Calculated properties

Compound & Space group & Theory & Mean distance from the W site to its 4 nearest neighbours [Å] \\
\hline
tantalum tungsten nitride TaWN2 & Cm & r2SCAN & 2.029 \\
WGe2SiO8 & C2 & PBEsol & 1.869 \\